According to r2SCAN+rVV10, Si3H8 adsorbed on dried amorphous SiO2, with strained, exposed Si and 1.4 free OH per nm² (1.45 nm² cell) (remark: one patch of a glass that a learned potential made; the slab has a lower form) has a change in the cell's dipole moment on adsorption (positive if its positive end points outward) of -0.03 e Å, a zero-point energy (ZPE) contribution to the adsorption energy of 0.05 eV and a harmonic entropy change of adsorption, ΔS_ads(250 °C, 1 bar) of -171 J/(mol K).